When the (011) Y2Ti2O7 surface (P21/c) is calculated with r2SCAN meta-GGA, the E_surf is 1.12 J m-2.

When the (120) surface of Mg3TcN4 (Pmn21) is calculated with r2SCAN meta-GGA, the E_surf is 1.26 J m-2.

When the (001) La2Co2Ge2N surface (C2/m) is calculated with r2SCAN meta-GGA, the E_surf is 0.82 J m-2.

When the (11-1) CaCu3Mn2Ru2O12 surface (C2/m) is calculated with r2SCAN meta-GGA, the E_surf is 1.36 J m-2.

When the (110) TaRhP surface (Pnma) is calculated with r2SCAN meta-GGA, the E_surf is 1.83 J m-2.

We ran r2SCAN meta-GGA on the (310) surface of CdIn2S4 (Fd-3m) and found that its E_surf is 0.54 J m-2.

When the (01-12) La2MgNiO6 surface (R-3) (non-spin-polarized) is calculated with r²SCAN+U (remark: may be polar), the E_surf is 1.84 J m-2.

When the (02-21) BaSn4O9 surface (P321) is calculated with r2SCAN meta-GGA (remark: may be polar), the E_surf is 0.95 J m-2.